With DFT-r2SCAN, we obtain for CoIrSb₂Zr₂ (Pm) an E_hull of 19 meV/atom, a cohesive energy Ec of 5.64 eV atom⁻¹, a volumetric mass density of 9.40 g/cm^3 and an E_form (SOC) of -0.910 eV atom⁻¹.
Calculations on NiSb₂F₈·6H₂O (P2₁/c) with r²SCAN+U+rVV10 shifted to the HSE06 gap yield a refractive index at 589 nm in a direction 4° from the a axis of 1.55, a refractive index approximately perpendicular to (001) at a wavelength of 589 nm of 1.59 and a refractive index along the b axis at 589 nm of 1.60.
With r²SCAN+U, we obtain for tetragonal spinel Cr₂NiO₄ an onset of opposite-spin states below the top of the valence band of 0.44 eV and a fully spin-polarised energy range at the bottom of the conduction band of 0.90 eV.
Calculations on CrMnTaTi (F-43m) with DFT-r2SCAN yield a plasma energy ħω_p of 5.45 eV, a r.m.s. Fermi speed of 4.21 ×10⁵ m/s, an interconnect figure of merit ρλ of 7.55 ×10⁻¹⁶ Ω m² and a transport spin polarization Pt of -46 %.
Calculations on Cr₂MnS₆Tl₃ (C2/m) with DFT-r2SCAN yield an electric field gradient (EFG) Vzz at manganese nuclei of 0.98 ×10²¹ V/m², an asymmetry parameter of the electric field gradient at Mn of 0.39, a Mn quadrupolar coupling constant CQ (absolute value) of 7.83 MHz, a Mn NQR frequency ν_NQR (highest line) of 2.28 MHz, an electric field gradient (EFG) Vzz at chromium nuclei of 0.86 ×10²¹ V/m² and an asymmetry parameter of the electric field gradient at Cr of 0.04.
With r²SCAN+rVV10, we obtain for NiO₈Pt₃ (R-3m) a bulk modulus B0 of 90 GPa.
Calculations on ordered CuTe₀.₂₅Se₀.₂₅S₀.₅ (I-4) with DFT-r2SCAN yield a L* value of 86, a color coordinate a* of -3, a colour coordinate b* of 65 and a CIELAB chroma C* of 66.
With DFT-r2SCAN, we obtain for Cu₂F₉K₃Na (P-3m1) an E_hull of 21 meV/atom, a cohesive energy Ec of 3.81 eV atom⁻¹ and a volumetric mass density of 3.64 g/cm^3.
Calculations on Ag₂F₆Tl (P2₁/c) with DFT-r2SCAN yield a theoretical band gap with SOC of 0.00 eV.
Calculations on Cu₄Si₄Tb₃ (Immm) with DFT-r2SCAN yield an elastic stiffness constant C11 of 224 GPa, an elastic stiffness constant C12 of 75.6 GPa, an elastic stiffness constant C13 of 57.6 GPa, an elastic stiffness constant C22 of 207 GPa, an elastic stiffness constant C23 of 51.7 GPa and an elastic stiffness constant C33 of 234 GPa.
Calculations on CdCl₆CsY (P312) with r²SCAN+rVV10 yield a theoretical E_gap of 4.84 eV.
Calculations on PdAg7 (Fm-3m) with DFT-r2SCAN yield a L* value of 89, a color coordinate a* of 0.00, a colour coordinate b* of 7 and a CIELAB chroma C* of 7.